Simulation summary

Within HSE06 on r²SCAN geometries, Al-substituted 4H-SiC (P63mc, dopant concentration 7.6×10²⁰ cm⁻³, 1.56% of C positions) (periodically repeated neutral dopants, h site coordinated by 4 Si, r2SCAN lattice constants of the pristine host, site symmetry 3m, no SOC) (remark: not checked against measurements; another form is close in energy, and other methods may prefer it) is found to have a shift of the valence band edge on doping (aligned at the host's cores) of -0.122 eV, a spectral weight kept by the valence band edge of 81 %, a share of the valence band edge on Al of 0.6 %, a spin splitting of the valence band edge (minority minus majority) of 0.019 eV, a shift of the conduction band edge on doping (aligned at the host's cores) of -0.008 eV and a spectral weight kept by the conduction band edge of 97 %.
Within HISS, a defect pair of an O-site vacancy and an O-site vacancy (VO–VO) in monoclinic gallium sesquioxide (3-fold Ga-coordinated O site (mean distance 1.91 Å) and 4-fold Ga-coordinated O site (mean distance 2.01 Å), total magnetic moment 1 μB for q = +3 and 0 μB for q = +2, metastable configuration for q = +2) (remark: one charge is never the lowest (negative U); the pair isn't bound at some charges; this method missed its lab check) is found to have a transition level above valence band (+3/+2) of 2.44 eV and a transition level below conduction band (+3/+2) of 2.95 eV.
A defect pair of F incorporated on the O sublattice and an O-site vacancy (FO–VO) in baddeleyite-type hafnium(IV) oxide (3-fold Hf-coordinated O site (mean distance 2.08 Å) and 3-fold Hf-coordinated O site (mean distance 2.08 Å), total magnetic moment 1 μB for q = +2 and 0 μB for q = +1, metastable configuration for q = +1) was studied in HISS (remark: the pair isn't bound at some charges; the host also self-traps holes; such values missed their lab check), where its emission width at 0 K (hole capture at charge +1) equals 0.50 eV.
Within DFT (r2SCAN), an In atom (bonded to 5 O; 3.74 Å from the defect) at interstitial H (charge -1; as H on metal; nearest metals In at 1.7 Å, In at 2.4 Å, In at 3.1 Å, Zn at 3.3 Å and Zn at 3.6 Å) in amorphous 4:2:3 indium-gallium-zinc oxide (remark: not checked against measurements; a learned potential made the glass; usually not the lowest form at this charge; without the cell's charged background, about 0.2 eV higher per unit of positive charge; with the core hole its sign may differ) is found to have an initial-state In 1s binding-energy shift (relative to its element's mean in the defect-free film) of -0.54 eV and an initial-state In 1s binding-energy shift (relative to the same atom without the defect) of -0.07 eV.
Ru incorporated on the Ni sublattice (RuNi) in nickel monosilicide (NiSi) (Pnma, orthorhombic) was studied in DFT (PBEsol) (remark: not checked against measurements), where its formation energy relative to that of Ru's most stable site (extreme Ni-rich limit, where a native defect costs no energy) equals 0.00 eV, its formation energy relative to that of Ru's most stable site (extreme Si-rich limit, where a native defect costs no energy) equals 0.00 eV and its formation energy relative to that of Ru's most stable site (chemical potentials midway between their two extremes) equals 0.00 eV.
Within harmonic transition-state theory on rev-vdW-DF2, the surface reaction CH3COH_ads → CH2COH_ads + H_ads on single-crystal Rh(111) (remark: this method missed its lab check on barriers) is found to have a log10 of the forward rate constant in s⁻¹ (200 °C) of 8.0, a log10 of the forward rate constant in s⁻¹ (300 °C) of 8.7, a log10 of the forward rate constant in s⁻¹ (400 °C) of 9.2 and a log10 of the backward rate constant in s⁻¹ (300 °C, per site at unit coverages) of 7.7.
An O atom (neighbours Zn at 1.95 Å (which has 4 O), Zn at 2.11 Å (4 O), In at 2.11 Å (6 O), In at 2.13 Å (5 O); 2.34 Å from the defect) at interstitial H (charge -1; as H on metal; nearest metals Zn at 1.6 Å, Zn at 1.7 Å, Zn at 2.9 Å, Zn at 3.1 Å and In at 3.3 Å) in low-density amorphous InGaZnO4 (5.53 g/cm³) was studied in HSE06 on r²SCAN geometries (remark: such values missed their lab check; a learned potential made the glass; usually not the lowest form at this charge; the sign means little, as η is near 1), where its quadrupole coupling C_Q of ¹⁷O equals -1.91 MHz and its field-gradient asymmetry η equals 0.88.
silicon(IV) oxide (SiO2) (P3_121, trigonal) (α-quartz phase, sheared on the (10-11) plane in the [-12-10] direction, remaining stresses relaxed to zero) was studied in DFT (r2SCAN) (remark: the indices depend on the axes' setting, which may be turned 180° about c from the usual one), where its distance between the Si-O neighbours that the load stretches most (at 35% shear strain) equals 1.678 Å, its distance between the Si-O neighbours that the load stretches most (at 36.4% shear strain) equals 1.678 Å, its distance between the Si-O neighbours that the load stretches most (at 38.5% shear strain) equals 1.676 Å and its distance between the Si-O neighbours that the load stretches most (at 42% shear strain) equals 1.669 Å.